Simulation summary

With WC, we obtain for orthorhombic ZnSiN2 in Pna21 a calculated widest gap in the density of states around EF of 3.365 eV and a calculated gap between the highest occupied and lowest unoccupied levels of 3.365 eV.